Simulation summary

r²SCAN+rVV10 predicts that TeOF2 in Pnna has a V_zz(Te) of -42.6 ×10²¹ V/m², an electric field gradient asymmetry η at the tellurium nucleus of 0.26, a V_zz(O) of 15.0 ×10²¹ V/m², an electric field gradient asymmetry η at the oxygen nucleus of 0.38, a size of the O NMR quadrupolar coupling C_Q of 9.28 MHz and a highest O NQR frequency of 2.71 MHz. r²SCAN+rVV10 gives RbYHgTe₃ in Cmcm, #63 a valence-band separation E_v1 − E_v2 of 0.10 eV.